Computed values

With r2SCAN, we obtain for Y2IrO6 (P21/c) (temperature: 300, grain: 50) a share of the heat-carrying phonons' scattering that is by four-phonon collisions at 300 K by the Boltzmann equation in r2SCAN of 6.3 %, a free path beyond which half of the heat is carried at 300 K by the Boltzmann equation in r2SCAN of 33.6 nm and a share of the lattice thermal conductivity in r2SCAN at 300 K that is left in grains of 50 nm of 60 %.